Crystal & Symmetry & Case & Functional & Work function [eV] & experimental value \\
\hline
rocksalt niobium carbide & Fm3̄m, cubic & (001) surface, thickness t = 4.4 Å & DFT-PBEsol & 3.5 & NbC (Fm-3m): work function = 3.8 eV \\